DFT results

orthorhombic Al2CoNbNi2 (space group Pmma, no. 51)
functional: r2SCAN
density ρ: 7.204 g/cc
average nearest-neighbor distance: 2.449 Å
cell length a: 4.150 Å
cell parameter along the b axis: 2.780 Å
unit-cell parameter c: 12.91 Å
mean distance d_avg of the 14 nearest atoms from the Ni site: 2.744 Å

monoclinic CaO3W (space group P21/c, no. 14)
functional: PBEsol
density ρ: 7.235 g/cc
average nearest-neighbor distance: 1.979 Å
cell length a: 6.300 Å
cell parameter along the b axis: 6.367 Å
unit-cell parameter c: 7.090 Å
β angle of the conventional unit cell: 118.6 deg

tetragonal O2Ru (space group P42/mnm, no. 136)
functional: r2SCAN
density ρ: 7.064 g/cc
average nearest-neighbor distance: 1.936 Å
cell length a: 4.483 Å
unit-cell parameter c: 3.112 Å
mean distance d_avg of the 6 nearest atoms from the Ru site: 1.970 Å
experimental value: density 6970 kg/m³ (tetragonal, 298 K), a = 4.519, c = 3.116 Å (tetragonal, TiO2 type)

tetragonal Co6MoRh (space group P4/mmm, no. 123)
functional: PBEsol
density ρ: 10.27 g/cc
average nearest-neighbor distance: 2.505 Å
cell length a: 3.544 Å
unit-cell parameter c: 7.107 Å
mean distance d_avg of the 12 nearest atoms from the Rh site: 2.512 Å

hexagonal BrCaHO (space group P63mc, no. 186)
functional: r2SCAN
density ρ: 3.273 g/cc
average nearest-neighbor distance: 1.771 Å
cell length a: 3.935 Å
unit-cell parameter c: 10.37 Å
mean distance d_avg of the 3 nearest atoms from the Ca site: 2.356 Å

rhombohedral Al2In2N3Sb (space group R3m, no. 160)
functional: r2SCAN
density ρ: 5.603 g/cc
average nearest-neighbor distance: 2.079 Å
cell length a: 3.225 Å
unit-cell parameter c: 44.17 Å
mean distance d_avg of the 4 nearest atoms from the N site: 2.015 Å

tetragonal Nb6Ta (space group I4/mmm, no. 139)
functional: r2SCAN
density ρ: 9.733 g/cc
average nearest-neighbor distance: 2.857 Å
cell length a: 3.301 Å
unit-cell parameter c: 23.12 Å
mean distance d_avg of the 8 nearest atoms from the Ta site: 2.865 Å

Mn3Fe2Pt (space group P3m1)
functional: r2SCAN
remark: not the ground state
density ρ: 9.134 g/cc
average nearest-neighbor distance: 2.668 Å
cell length a: 2.743 Å
unit-cell parameter c: 13.16 Å
mean distance d_avg of the 12 nearest atoms from the Pt site: 2.722 Å

orthorhombic Na3O4P (space group Pnma, no. 62)
functional: r2SCAN
density ρ: 2.483 g/cc
average nearest-neighbor distance: 1.801 Å
cell length a: 11.81 Å
cell parameter along the b axis: 6.822 Å
unit-cell parameter c: 5.443 Å
mean distance d_avg of the 4 nearest atoms from the Na site: 2.285 Å

monoclinic Ge8Pd3Pt3 (space group Pm, no. 6), Pm order with 50% unlike pairs
functional: r2SCAN
density ρ: 10.04 g/cc
average nearest-neighbor distance: 2.543 Å
cell length a: 6.896 Å
cell parameter along the b axis: 3.953 Å
unit-cell parameter c: 9.298 Å
β angle of the conventional unit cell: 104.3 deg

Mg8S3Se4Te (space group P4/mmm)
functional: r2SCAN
density ρ: 3.779 g/cc
average nearest-neighbor distance: 2.627 Å
cell length a: 3.860 Å
unit-cell parameter c: 21.66 Å
mean distance d_avg of the 6 nearest atoms from the Mg site: 2.723 Å

ZrTeFI (space group Pm)
functional: HSE06+D3
density ρ: 5.967 g/cc
average nearest-neighbor distance: 2.616 Å

trigonal ordered TiSe1.75Te0.25 (space group P3m1, no. 156)
functional: r2SCAN+D3(BJ)
density ρ: 5.374 g/cc
average nearest-neighbor distance: 2.562 Å
cell length a: 3.554 Å
unit-cell parameter c: 24.63 Å
mean distance d_avg of the 6 nearest atoms from the Ti site: 2.573 Å

rhombohedral CoFe4In2 (space group R-3m, no. 166)
functional: PBEsol
remark: doubtful
density ρ: 9.089 g/cc

rhombohedral Cl6HgMnNa2 (space group R3, no. 146), spins alternating (10-11) planes
functional: r2SCAN
density ρ: 3.575 g/cc
average nearest-neighbor distance: 2.584 Å

monoclinic AlGaK2Se4 (space group C2, no. 5), C2 order with 33% unlike pairs
functional: HSE06
density ρ: 3.272 g/cc
average nearest-neighbor distance: 2.642 Å
cell length a: 10.88 Å
cell parameter along the b axis: 11.02 Å
unit-cell parameter c: 12.80 Å
β angle of the conventional unit cell: 103.5 deg

rock-salt YSe (space group Fm-3m), -1.6% uniaxial strain along [001]
functional: r2SCAN
density ρ: 5.907 g/cc
average nearest-neighbor distance: 2.834 Å
minimum first-shell coordination distance d_min of Y: 2.834 Å
first-shell Y bond distance (max.): 2.886 Å
mean transverse strain ε_trans: 0.192 %

monoclinic O8ScTa2Ti (space group P2, no. 3)
functional: r2SCAN
density ρ: 7.027 g/cc
average nearest-neighbor distance: 1.955 Å
cell length a: 4.750 Å
cell parameter along the b axis: 5.686 Å
unit-cell parameter c: 5.098 Å
β angle of the conventional unit cell: 90.17 deg

rhombohedral Ca3PdPt2Sr (space group R3m, no. 160), R3m order with 25% unlike pairs
functional: r2SCAN
density ρ: 6.681 g/cc
average nearest-neighbor distance: 2.988 Å
cell length a: 4.975 Å
unit-cell parameter c: 49.02 Å

orthorhombic Au4HfScSi2 (space group Amm2, no. 38)
functional: r2SCAN
density ρ: 12.71 g/cc
average nearest-neighbor distance: 2.606 Å
cell length a: 6.986 Å
cell parameter along the b axis: 4.027 Å
unit-cell parameter c: 9.914 Å
mean distance d_avg of the 3 nearest atoms from the Au site: 2.578 Å

Pt3Cd7 (space group Im-3m)
functional: r2SCAN
density ρ: 10.71 g/cc
average nearest-neighbor distance: 2.777 Å
cell length a: 9.475 Å
mean distance d_avg of the 9 nearest atoms from the Pt site: 2.789 Å

tetragonal Co4Ga3W (space group P4/mmm, no. 123)
functional: PBEsol
density ρ: 11.13 g/cc
average nearest-neighbor distance: 2.470 Å
cell length a: 2.743 Å
unit-cell parameter c: 12.47 Å
mean distance d_avg of the 8 nearest atoms from the W site: 2.604 Å

trigonal Hg5Pb3S8 (space group P3m1, no. 156)
functional: r2SCAN
density ρ: 6.664 g/cc
average nearest-neighbor distance: 2.621 Å
cell length a: 4.225 Å
unit-cell parameter c: 30.31 Å
mean distance d_avg of the 4 nearest atoms from the Hg site: 2.578 Å

rhombohedral GeNi2PtSc4 (space group R-3m, no. 166)
functional: r2SCAN
density ρ: 6.944 g/cc
average nearest-neighbor distance: 2.778 Å
cell length a: 4.565 Å
unit-cell parameter c: 22.45 Å
mean distance d_avg of the 14 nearest atoms from the Ge site: 2.980 Å